r²SCAN+rVV10 run on bare Cu(111), reaction HfCl4 → HfCl3* + Cl*, 0.88 nm² cell finished: net Bader charge of the reacting Cu atom at the TS = 0.01 e, net Bader charge of the reacting Hf atom at the TS = 2.20 e, net Bader charge of the reacting Cl atom at the TS = -0.59 e